When wurtzite AlN with Ca on 4.17% of the cation sites and O on 4.17% of the anion sites (stress-free, one quasi-random Al46Ca2N46O2 cell, uniform polarization reversal through the layered hexagonal structure) is calculated with r²SCAN (remark: not checked against measurements), the switching barrier is 223.5 meV per formula unit, the energy of the reversed state relative to the start, with the dopants left in place is 3.2 meV per formula unit and the spontaneous polarization (half the charge switched along c) is 129.1 μC/cm².